Crystal & System & Theory & d_min(Co-W) [Å] & QTAIM (Bader) atomic charge of the Co solute [e] & Normal expansion relative to the clean grain boundary [Å] \\
\hline
Co at the Σ3 (111)[1-10] symmetric tilt grain boundary in bcc W & interstitial, 5.75 solute atoms per nm² & r2SCAN & 2.30 & -0.69 & 0.47 \\